Calculated properties

diamond cubic Si [Fd-3m], S on Si's site next to interstitial F, charge +1, atom: S with 3 Si at 2.29 to 2.30 Å and 1 F at 2.46 Å, part of the defect / r²SCAN ΔSCF (remark: such values missed their lab check, which had only other elements; one k-point can split like atoms by about 0.3 eV) / initial-state part of the S 2p shift (relative to S on Si's site at charge 0) -0.15 eV
zinc oxide, sulfur on the oxygen site adjacent to sulfur on the oxygen site, charge +2, atom: S with 1 S at 2.16 Å and 4 Zn at 2.33 to 2.74 Å, part of the defect / r²SCAN ΔSCF (remark: such values missed their lab check, which had only other elements) / initial-state part of the S 2p shift (relative to S on O's site at charge 0) 2.75 eV
alpha-quartz silica [P3_221], fluorine at an interstitial site adjacent to sulfur on the oxygen site, charge +1, atom: S with 1 F at 1.63 Å and 2 Si at 2.22 to 2.23 Å, part of the defect / r²SCAN ΔSCF (remark: such values missed their lab check, which had only other elements) / initial-state part of the S 2p shift (relative to S on O's site at charge 0) 4.75 eV